Computed values

Crystal, Space group, System, Method, Remark, Fermi contact hyperfine parameter a of ¹¹⁵In [MHz], Anisotropic ¹¹⁵In hyperfine interaction constant b (A∥ = a + 2b) [MHz]
bixbyite In2O3, Ia-3, "Hf on In's site next to a vacancy of In, charge -1, spin 1/2, on the In site with 6 O at a mean 2.18 Å and the In site with 6 O at a mean 2.19 Å, about C1 symmetry, nucleus: In with 6 O at 2.12 to 2.22 Å, 2.16 Å from the atom with the most spin", r2SCAN on HSE06 geometries, this charge is never the stable one; the isotropic part lacks core polarization, -127, -2.20